Computed values

## Cu2AlGaS4 [I-4]
PET-OMAD-S (machine-learned potential) results
volume: 18.2 Å3/atom

## LaAuAl$_3$ [I4mm]
PET-OMat-S (machine-learned potential) results
volume: 21.0 Å3/atom

## Na2PdI6 [I4/mmm]
PET-OMat-S (machine-learned potential) results
volume: 37.6 Å3/atom

## GaAlO$_3$ [R3c], uniaxially strained by +0.8% along [0001]
PBEsol results
volume: 9.2 Å3/atom

## Pb$_2$ZrSnO$_6$ [P4/mmm]
LDA results
volume: 13.6 Å3/atom

## Mg$_{14}$AgSb [P-6m2]
r2SCAN results
volume: 21.8 Å3/atom

## HfPtS$_4$ [P2/m], -3.6% (100) biaxial strain
optB88-vdW results
volume: 20.0 Å3/atom

## Cs$_4$Pb$_3$GeBr$_{12}$ [Im-3m]
PBEsol results
volume: 38.6 Å3/atom